## S at the Σ11 (113)[11̄0] symmetric tilt grain boundary of fcc Ag, one impurity atom per 0.70 nm²
RPBE results
remark: the same calculation in r2SCAN missed its lab check
min E_seg vs. substitutional solute in bulk Ag (E_seg < 0: segregation favored): -0.08 eV